Simulation summary

rev-vdW-DF2 predicts that the band of the bend of OH bonded to Si (mixed with the Si-O stretch of OH bonded to Si; motion of the slab's own bonds; one mode per cell) at the reacting site before the step O-H* + BCl3 → O-BCl2* + HCl on Q³ α-cristobalite SiO2(101) surface (4.9 SiOH nm⁻²) (1.6 nm² cell) (remark: not checked against measurements) has an IR intensity per cell with the field normal to the surface of 11 km/mol.

DFT-PBEsol gives the band of the O-H stretch of OH bonded to Hf (one mode per cell) at the reacting site before the step O-H* + GaEt3 → O-GaEt2* + C2H6 on (-111) facet of monoclinic HfO2 hydroxylated to 2.3 terminal and 2.3 bridging OH sites per nm² (1.3 nm² cell) (remark: not checked against measurements; rough, from few k-points) an IR intensity per cell summed over both in-plane directions of 9.7 km/mol.

r2SCAN+rVV10 gives the band of the antisymmetric N-H stretch of NH2 bonded to Si (one mode per cell) at the reacting site after the step Ru(dmbd)(CO)3 → Ru(dmbd)(CO)2* + CO (dmbd = 2,3-dimethylbutadiene) on β-Si3N4(0001) (NH2: 6.0 nm⁻², NH: 6.0 nm⁻²) (1.5 nm² cell) (remark: not checked against measurements; the product may have lower forms) an IR intensity per cell with the field normal to the surface of 0.6 km/mol.

r2SCAN+rVV10 gives the band of the antisymmetric C-H stretch of CH3 bonded to N (the higher in wavenumber of 2 such; 3 modes per cell) at the reacting site after the step Si-H* + HfCp(NMe2)3 → Si-Hf(C5H5)(NMe2)2* + HNMe2 on Si(100)-(2×1)-H phase with all dimers doubly occupied as H–Si–Si–H (1.2 nm² cell) (remark: not checked against measurements; the product may have lower forms) an IR intensity per cell with the field normal to the surface of 4.8 km/mol.

r2SCAN+rVV10 gives the band of the O-H stretch of hydrogen-bonded OH bonded to Ga and In (one mode per cell) at the reacting site after the step O-GaMe2* + H2O → O-GaMe(OH)* + CH4 (earlier: GaMe3 binds at O-H and loses Me as CH4) on amorphous InGaZnO4 surface carrying 6.9 × 10¹⁴ OH/cm² (1.2 nm² cell) (remark: not checked against measurements; one small patch, and a learned potential made the glass; the product may have lower forms) an IR intensity per cell with the field normal to the surface of 5.3 km/mol.

DFT-PBEsol predicts that the band of the O-H stretch of hydrogen-bonded OH bonded to two Al (2 modes per cell) at the reacting site before the step O-H* + HfBr4 → O-HfBr3* + HBr on (0001)-oriented α-Al2O3 with a hydroxylated surface (15.3 bridging OH sites/nm²) (1.4 nm² cell) (remark: not checked against measurements; rough, from few k-points) has an IR intensity per cell summed over both in-plane directions of 1400 km/mol.

DFT-PBEsol predicts that the band of the Si-Si stretch of SiH bonded to two Cl and Si (mixed with the symmetric Si-Cl stretch of Cl bonded to Si; motion of the slab's own bonds; one mode per cell) at the reacting site after the step SiH2Cl2(g) → SiHCl2* + H* (at the two atoms of one dimer (bare Si and bare Si)) on clean Si0.75Ge0.25(001)-2×1 (2.4 nm² cell) (remark: not checked against measurements; the product may have lower forms; rough, from few k-points) has an IR intensity per cell summed over both in-plane directions of 3.8 km/mol.

rev-vdW-DF2 gives the band of the rock of CH3 bonded to N (mixed with the antisymmetric N-C stretch of CH3 bonded to N; the 3rd highest in wavenumber of 4 such; 2 modes per cell) at the reacting site after the step SiMe3(NMe2) → SiMe3* + NMe2* on θ_O = 0.5 ML on Mo(110), threefold hollow sites, (2×1) (1.1 nm² cell) (remark: not checked against measurements; the product may have lower forms) an IR intensity per cell with the field normal to the surface of 0.2 km/mol.

r2SCAN+rVV10 predicts that the band of the skeletal bend at N bonded to two C and two Ir (mixed with the skeletal bend at Ir bonded to 9 Ir and N; the 3rd highest in wavenumber of 3 such; one mode per cell) at the reacting site before the step SiMe3* → SiMe2* + Me* (earlier: SiMe3(NMe2) dissociates at its bond to NMe2) on bare Ir(111) (1.0 nm² cell) (remark: not checked against measurements) has an IR intensity per cell with the field normal to the surface of 0.0 km/mol.

r2SCAN+rVV10 gives the band of the C-H stretch of CH3 bonded to Ru and Si (the higher in wavenumber of 2 such; 2 modes per cell) at the reacting site before the step SiMe3* → SiMe2* + Me* (earlier: SiMe3(NMe2) dissociates at its bond to NMe2) on bare (0001)-oriented Ru (1.0 nm² cell) (remark: not checked against measurements) an IR intensity per cell with the field normal to the surface of 10 km/mol.

r2SCAN+rVV10 gives the band of the antisymmetric C-H stretch of CH3 bonded to N (4 modes per cell) at the reacting site after the step SiMe3(NMe2) → SiMe3* + NMe2* on GaN(10-10), clean surface (1.0 nm² cell) (remark: not checked against measurements; the product may have lower forms) an IR intensity per cell with the field normal to the surface of 76 km/mol.

rev-vdW-DF2 gives the band of the Mo-O stretch of O bonded to Mo (one mode per cell) at the reacting site after the step MoO2Cl2 → MoO2Cl* + Cl* on Ge(100)-p(2×2) (clean, buckled dimers) (1.3 nm² cell) (remark: not checked against measurements; the product may have lower forms) an IR intensity per cell with the field normal to the surface of 0.6 km/mol.